compound, symmetry, system, functional, remark, ionisation energy [eV], lab value
SnS2, I-42d, "(110) surface, 8.1 Å film", GGA-PBE, -, 6.5, "SnS2 (P-3m1): ionisation energy = 6.44 eV (single crystal, 300 K, slight surface contamination, possible band bending, XPS)"
In5PAs2Sb2, R3m, "(11-20) surface plane, 6.7 Å thick film", LDA, -, 5.0, -
Hf3ZrSe5S3, -, 2D form, r²SCAN, -, 6.1, -
rhombohedral Sb2Te3, -, "2D form, 2 layers thick", LDA, "doubtful: the k-points may have missed a band edge, or a crossing of bands", 4.9, -
rutile HfO2, -, "(100) surface plane, 4.8 Å thick film", LDA, -, 7.9, -
Ga3As2P, I-4m2, "(100) surface plane, 4.0 Å thick film", LDA, -, 5.4, -
In2GaAlAs3P, Cm, "(010) surface, 6.2 Å film", GGA-PBEsol, -, 5.1, -
LiSbSe2, Cm, "(010) surface plane, 8.4 Å thick film", HSE06@PBE, -, 4.9, -
CdMgSSe, R3m, "(11-20) surface plane, 8.3 Å thick film", HSE06@PBE, -, 6.7, -
Bi2Sb2SeTe5, -, 2D form, HSE, -, 5.4, -
Al2O3, R3m, "(11-20) surface plane, 7.5 Å thick film", LDA, -, 7.0, -
ZrSnS4, P2/m, "2D form, 1L nanosheet", GGA-PBEsol, -, 6.5, -